Computed values

[HSE06 ΔSCF on r2SCAN+rVV10 geometries] amorphous Al₂O₃ with 7.2 OH groups/nm², surface Al atom (bonded to 3 O, and to C of the adsorbate; 0.8 Å below the adsorbate-free surface's top heavy atom) beside intact adsorbed CF2, adsorption density 0.90 nm⁻² (remark: its lab check passed, but had no case like this; one small patch, and a learned potential made the glass; the surface is metastable, as it has a lower form; at best metastable, as a reacted form is lower; a bond of the surface opens): Al 2p3/2 BE shift from the substrate signal = -0.36 eV
[RPBE ΔSCF on r2SCAN+rVV10 geometries] pristine RuAl(110), surface Al atom (bonded to 6 Ru and 2 Al, and to O of the adsorbate; level with the adsorbate-free surface's top heavy atom; one of 2 alike) beside reacted H2O2 (split into 2 × OH (on Al and Ru)), adsorption density 1.00 nm⁻² (remark: its lab check passed, but had no case like this; other products may be lower): Al 2p3/2 BE shift from the substrate signal = 0.67 eV
[PBEsol ΔSCF on r2SCAN+rVV10 geometries] pristine NiAl(110), Al atom (bonded to 3 C, and to 2 Ni and Al of the surface) of intact adsorbed AlMe3, adsorption density 1.08 nm⁻² (remark: its lab check passed, but had no case like this): Al 2p3/2 BE shift from the substrate signal = -0.09 eV
[HSE06 ΔSCF on r2SCAN+rVV10 geometries] bare AlN(10-10), Al atom (bonded to 3 Cl, and to 2 N and Al of the surface) of intact adsorbed AlCl3, coverage 1.08 per nm² (remark: its lab check passed, but had no case like this; at best metastable, as a reacted form is lower): Al 2p3/2 BE shift from the substrate signal = 2.80 eV